First-principles data

| formula | system | theory | remark | result |
|---|---|---|---|---|
| the transition state of the gas-phase ligand exchange Ir(acac)(CO)2 + BCl3 → IrCl(CO)2 + BCl2OC(CH3)(CHC(CH3)(O)) | singlet path, step 2 of 2; acac: acetylacetonate | ωB97X-D3(BJ) | - | B-O distance (bond that the reaction forms) 1.38 Å; B-O Mayer bond order (bond that the reaction forms) 1.24 |
| first transition state in the aqueous cleavage of the B-O bond of B(OH)2-OSi(OH)3 (a cluster model of borosilicate glass) by water | 3 further explicit waters, in pure water, associative path; at this point: B-O forms | B3LYP-D4/C-PCM | - | B-O distance (bond to the leaving group) 1.395 Å; magnitude of the imaginary frequency 230 cm-1; B-O distance (forming bond) 2.007 Å; angle between the forming bond and the bond to the leaving group 101 degrees |
| second transition state in the aqueous cleavage of the B-O bond of B(OH)2-OSi(OH)3 (a cluster model of borosilicate glass) by NH2OH (by its O) | 3 further explicit waters, etchant at 1 mol/L, associative path; at this point: H transfer | B3LYP-D4/C-PCM | - | B-O distance (bond to the leaving group) 1.567 Å; magnitude of the imaginary frequency 315 cm-1 |
| first transition state in the aqueous cleavage of the B-O bond of [B(OH)2F-OSiH3]⁻ (a cluster model of borosilicate glass) by water (helped by H3PO4) | 3 further explicit waters, etchant at 1 mol/L, dissociative path; at this point: B-O breaks | B3LYP-D4/C-PCM | - | B-O distance (bond to the leaving group) 1.969 Å; magnitude of the imaginary frequency 224 cm-1 |
| third transition state in the aqueous cleavage of the B-O bond of B(OH)2-OSi(OH)3 (a cluster model of borosilicate glass) by water (helped by acetic acid) | 3 further explicit waters, etchant at 1 mol/L, associative path; at this point: B-O breaks | B3LYP-D4/C-PCM | - | B-O distance (bond to the leaving group) 1.777 Å; magnitude of the imaginary frequency 62 cm-1 |
| first intermediate in the aqueous cleavage of the B-O bond of B(OH)2-OPO(OH)2 (a cluster model of borophosphosilicate glass) by OH⁻ | 3 further explicit waters, etchant at 1 mol/L, associative path; at this point: adduct | B3LYP-D4/C-PCM | - | B-O distance (bond to the leaving group) 1.476 Å |
| the second intermediate in the aqueous cleavage of the B-O bond of B(OH)2-OSi(OH)3 (a cluster model of borosilicate glass) by acetic acid | 3 further explicit waters, etchant at 1 mol/L, associative path; at this point: adduct | B3LYP-D4/C-PCM | - | B-O distance (bond to the leaving group) 1.582 Å |
| gaseous BO | name: boron monoxide | ωB97X-D3(BJ) | - | B-O distance 1.203 Å |
| intermediate in the aqueous cleavage of the B-O bond of [B(OH)3-OSiH3]⁻ (a cluster model of borosilicate glass) by OH⁻ | 3 further explicit waters, etchant at 1 mol/L, dissociative path; at this point: with the bond broken and nothing in its place | B3LYP-D4/C-PCM | continuum solvation is poor at so high a charge | B-O distance (bond to the leaving group) 3.479 Å |
| the first transition state in the aqueous cleavage of the B-O bond of B(OH)2-OSi(OH)3 (a cluster model of borosilicate glass) by HF | 3 further explicit waters, etchant at 1 mol/L, associative path; at this point: B-F forms and H transfer | B3LYP-D4/C-PCM | - | B-O distance (bond to the leaving group) 1.394 Å; magnitude of the imaginary frequency 355 cm-1; B-F distance (forming bond) 1.950 Å; angle between the forming bond and the bond to the leaving group 99 degrees |
| an intermediate of the gas-phase ligand exchange Rh(acac)3 + BH3 → RhH(acac)2 + BH2OC(CH3)(CHC(CH3)(O)) | singlet, with both the old and the new bonds; acac: acetylacetonate | ωB97X-D3(BJ) | - | B-O distance (bond that the reaction forms) 1.48 Å; B-O Mayer bond order (bond that the reaction forms) 0.87 |
| intermediate in the aqueous cleavage of the B-O bond of [B(OH)3-OSiH3]⁻ (a cluster model of borosilicate glass) by H3PO4 | 3 further explicit waters, etchant at 1 mol/L, dissociative path; at this point: with the bond broken and nothing in its place | B3LYP-D4/C-PCM | - | B-O distance (bond to the leaving group) 4.180 Å |
| second intermediate in the aqueous cleavage of the B-O bond of B(OH)2-OSi(OH)3 (a cluster model of borosilicate glass) by HF2⁻ with NH4⁺ | 3 further explicit waters, etchant at 1 mol/L, its parts already together, associative path; at this point: adduct | B3LYP-D4/C-PCM | - | B-O distance (bond to the leaving group) 1.621 Å; B-F distance (new bond) 1.414 Å; angle between the new bond and the bond to the leaving group 103 degrees |
| the second transition state in the aqueous cleavage of the B-O bond of BF2-OSi(OH)3 (a cluster model of borosilicate glass) by water | 3 further explicit waters, in pure water, associative path; at this point: 3 H transfers | B3LYP-D4/C-PCM | - | B-O distance (bond to the leaving group) 1.537 Å; magnitude of the imaginary frequency 416 cm-1 |
| aqueous [BF3-OH]⁻ | before any attack on the bond shown by the dash | B3LYP-D4/C-PCM | - | B-O distance (bond to the leaving group) 1.436 Å |
| first transition state in the aqueous cleavage of the B-O bond of B(OH)2-OSi(OH)3 (a cluster model of borosilicate glass) by HF with H3PO4 | 3 further explicit waters, etchant at 1 mol/L, its parts already together, associative path; at this point: B-F forms | B3LYP-D4/C-PCM | - | B-O distance (bond to the leaving group) 1.389 Å; magnitude of the imaginary frequency 246 cm-1; B-F distance (forming bond) 1.945 Å; angle between the forming bond and the bond to the leaving group 97 degrees |